beta-GaN | PBEsol | lattice constant a 4.496 Å | crystallographic density D_x 6.117 g/cc | average nearest-neighbor distance 1.947 Å | shortest nearest-neighbor distance 1.947 Å [expt.: a = 4.52 Å (β), density = 6.02 g/cm³ (zinc blende, 300 K, X-ray density)]
CdHgS2 in Pmm2, As substituting for S (site 2 of 6), 8.33% As | PBE (remark: doubtful) | total spin magnetic moment of the cell 0.334 μB | maximum spin magnetic moment on a single atom 0.084 μB